With r²SCAN, we obtain for interstitial H in amorphous In-Ga-Zn oxide (In:Ga:Zn = 4:2:3) (charge +1, as a hydroxyl whose O is bonded to Zn at 2.00 Å, In at 2.18 Å, In at 2.36 Å, with the next O 1.68 Å from H) (remark: a learned potential made the glass; this method's wavenumbers just missed their lab check) a harmonic O–H stretch wavenumber of 3021 cm⁻¹, an O–H bond distance of 1.001 Å and a net Bader charge of H of 0.61 e. With r2SCAN+rVV10, we obtain for Pca2₁ ZrO2 with In on 6.25% and Ta on 6.25% of the cation sites (zero external stress, single Zr28In2Ta2O64 SQS cell, concerted ferroelectric switching by O migration across the cation layers via Pbcm) (remark: this method missed its lab check; real films switch at far lower fields) an Ec (intrinsic, max. path slope, forward) of 13.8 MV/cm and a homogeneous-switching coercive field from the path's steepest slope, backward of 13.6 MV/cm. With r²SCAN, we obtain for an H atom (neighbours Ga at 1.60 Å (which has 3 O), Ga at 2.20 Å (3 O), In at 2.23 Å (4 O); nearest O at 2.65 and 2.69 Å) at an O vacancy holding one H (charge 0; as H on metal; the missing O was bonded to 1 In, 2 Ga and 1 Zn; nearest metals Ga at 1.7 Å, In at 1.8 Å, Ga at 2.1 Å, Zn at 2.6 Å and Zn at 3.6 Å) in a-InGaZnO (In:Ga:Zn = 1:2:1) (remark: not checked against measurements; a learned potential made the glass; this form is never the stable one in HSE06) an A_iso(¹H) of 122 MHz, a weakest principal hyperfine coupling to the hydrogen-1 nucleus of 114 MHz, a principal value of A(¹H) with the second-largest magnitude of 115 MHz and a largest-magnitude eigenvalue of the ¹H hyperfine matrix of 137 MHz. With HSE, we obtain for a Cl atom occupying a C lattice site in 3C-SiC (3C polytype, charge +2, spin 1/2, about Td symmetry, nucleus: Si with 4 C at 1.87 to 1.90 Å, 3.13 Å from the atom with the most spin, mean of 12 alike) (remark: the cell is far too small for this state) a net unpaired spin inside the atomic Voronoi polyhedron of 0.011 electrons, a Np↑ − Np↓ in the atom's PAW sphere of 0.002 electrons and an integrated d spin density inside the atomic PAW sphere of 0.001 electrons. Calculations on Zn/Si co-doped rocksalt AlN with 25% Zn and 25% Si on the cation sites (stress-free, Al24Zn12Si12N48 SQS supercell, one configuration) with HSE06 on r2SCAN+rVV10 geometries (remark: the same calculation in r2SCAN+rVV10 missed its lab check) yield an energy referenced to the wurtzite polymorph of 563.5 meV per formula unit. Calculations on an O atom (bonded to 1 Ga and 2 Zn; 3.40 Å from the defect) at an O vacancy (charge +2; the missing O was bonded to 2 In and 2 Zn; nearest metals Zn at 2.1 Å, In at 2.1 Å, In at 2.5 Å, Zn at 2.7 Å and Zn at 3.3 Å) in a-InGaZnO (In:Ga:Zn = 1:1:2) with r²SCAN (remark: not checked against measurements; a learned potential made the glass; without the cell's charged background, about 0.2 eV higher per unit of positive charge; with the core hole its sign may differ) yield an O 1s binding energy shift in the initial-state approximation, relative to the O mean in the pristine film of -0.16 eV and an O 1s binding energy shift without final-state effects, relative to the same atom in the absence of the defect of 0.12 eV. Calculations on aqueous-phase scission of the silicon–oxygen bond in Si(OH)F2-OSiH3 (a molecular model for SiO2) by the H2PO4⁻ ion (associative pathway, 3 additional explicit waters, etchant concentration 1 mol/L) with ωB97M-V/SMD//B3LYP-D4 (remark: this method missed its lab check) yield a ΔG‡(25 °C, largest rise from reactants or any earlier minimum) of 37.8 kJ mol⁻¹, a common logarithm of the transition-state theory (TST) rate per bond per second in 1 molar etchant at 25 °C of 6.2 and a log10 of the dilute-limit bimolecular TST rate constant per bond in M⁻¹ s⁻¹ at 25 °C of 6.5. With harmonic transition-state theory on r2SCAN+rVV10//rev-vdW-DF2, we obtain for fluorine-assisted abstraction Si2H6* + F* → SiH3SiH2* + HF* on Ir(111) precovered with 11.6 F per nm² (A = 1.03 nm²) (remark: the same calculation in rev-vdW-DF2 missed its lab check on clean surfaces' barriers; a pose with a barely broken bond is lower; an adsorbate has partly split; an adsorbed state may be short-lived; it may split as it lands; only an estimate, as no saddle converged; may be too fast, as any rise to the separated fragments isn't counted) a log10(kf/s⁻¹) at 200 °C, per site at unit coverages of 8.1, a log10(kf/s⁻¹) at 300 °C, per site at unit coverages of 8.9 and a log10(kf/s⁻¹) at 400 °C, per site at unit coverages of 9.5. Calculations on a neutral K atom interacting with a neutral W atom in vacuum (lowest electronic state found, relative to the separated-atom limit) with scalar-relativistic CCSD(T) (remark: not checked against measurements) yield a pair potential V(r) at r = 0.45 Å of 2607.1 eV, a pair potential V(r) at r = 0.5 Å of 1868.8 eV, a pair potential V(r) at r = 0.6 Å of 1031.5 eV, a pair potential V(r) at r = 0.7 Å of 607.8 eV, a pair potential V(r) at r = 0.8 Å of 367.3 eV and a pair potential V(r) at r = 0.9 Å of 226.9 eV. With ωB97M-V//ωB97X-D3(BJ), we obtain for the NH2⁻ + ZnCl fragmentation channel of gas-phase ZnCl(NH2)⁻ (remark: not checked against measurements) a ΔE of dissociation at 0 K of 3.24 eV. With rev-vdW-DF2, we obtain for the reaction H2O* + O* → 2 OH* on Ru(0001) precovered with 9.8 CO per nm² (A = 1.02 nm²) (remark: this method missed its lab check on clean surfaces' barriers) an E_act vs. separately adsorbed reactants of 0.64 eV, a reverse barrier height, Eb,rev, from products at infinite separation on the surface of 0.51 eV and a ΔETS relative to the clean surface (gas-phase reference for both) of 0.13 eV. With ωB97M-V//PBE0-D3(BJ), we obtain for the gas-phase reaction Hf(NMe2)3(OEt) → HfH(NMe2)3 + MeCHO (remark: not checked against measurements) a ΔrH(298 K) of 225.8 kJ mol⁻¹, a G(products) − G(reactants) at 298 K and 1 bar of 181 kJ mol⁻¹, a G(products) − G(reactants) at 500 K and 1 bar of 147 kJ mol⁻¹ and a G(products) − G(reactants) at 700 K and 1 bar of 113 kJ mol⁻¹. Calculations on the gas-phase reaction AlH3(NEtMe2) + HF → AlH2F(NEtMe2) + H2 with CCSD(T)//PBE0-D3(BJ) yield a ΔrH(298 K) of -185.8 kJ mol⁻¹. With r2SCAN + SOC + Boltzmann transport with a constant mean free path, we obtain for LaMo6S8 (space group R-3) (r2SCAN structure) (remark: not checked against measurements) a Δρ⊥/ρ0 (orbital, averaged over three axes, Bλ = 100 T·nm) of 1.1 %, a Δρ⊥/ρ0 (orbital, averaged over three axes, Bλ = 1000 T·nm) of 33 %, an orbital LMR at B × MFP = 100 T nm (mean of three axes) of 0.48 % and an orbital LMR at B × MFP = 1000 T nm (mean of three axes) of 18 %. Calculations on Mg on Ga's site next to interstitial H in zinc-blende GaP (space group F-43m) (in its lowest form at each charge) with r²SCAN (remark: the pair may not be bound; not checked against measurements) yield a relaxation volume in charge state -2 with the Fermi level at the valence band maximum of 9.5 Å3, a relaxation volume (charge state -2, electron reservoir at the CBM) of 15.7 Å3, a biaxial strain coefficient of the defect formation energy ((001) plane, tensile positive), lowest value over all orientations, charge state -2, Fermi energy at the valence-band edge of -65 meV/%, a maximum dE_f/dε over defect orientations for biaxial tensile strain in the (001) plane, q = -2, EF at the VBM of -49 meV/%, a strain derivative of the defect formation energy for uniaxial stress along [110] (tensile strain positive), charge state -2, EF at the VBM, minimum over defect orientations of -46 meV/% and a strain coefficient of the formation energy (tension positive) for uniaxial loading along [110] with free lateral relaxation, most positive over orientations, charge -2, Fermi level at EV of -3 meV/%. Calculations on trisilylamine adsorbed on bare α-quartz SiO2(0001), closed by siloxane bridges (associative (non-dissociative) adsorption at 0.70 nm⁻²) with r2SCAN+rVV10 yield a closest nonbonded contact between adsorbate Si and surface O of 3.23 Å.